* tetragonal Ga₄GeSb₂Se (space group I4̄2m): r²SCAN+rVV10 bulk modulus B_0 58 GPa
* Ge5Te6 (space group R-3m): r2SCAN bulk modulus B_0 32 GPa